Calculated properties

layer of atomic O on the Al/Sc-terminated Al3Sc(111) surface, 4.6 O atoms/nm² by rev-vdW-DF2 (remark: this method missed its lab check on pure metals) => mean adsorption energy per O atom (O taken from gaseous H2O minus H2, negative if exothermic) -2.33 eV
a layer of atomic O on the Ir(111) surface, 10.3 O atoms/nm² by BEEF-vdW on rescaled rev-vdW-DF2 geometries (remark: the same calculation in rev-vdW-DF2 missed its lab check on pure metals) => mean adsorption energy per O atom (O taken from gaseous H2O minus H2, negative if exothermic) 1.00 eV